DFT results

formula	symmetry	system	functional	remark	WF [eV]
SrRhGa3	#107	(100) facet, thickness t = 10.8 Å	DFT (PBEsol)	-	3.7
CaMg5La2	#139	(100) facet, thickness t = 5.0 Å	DFT (r2SCAN)	doubtful: the cells may differ in a second way, such as a distortion that only some of them made, so their differences needn't come from the stated change	3.1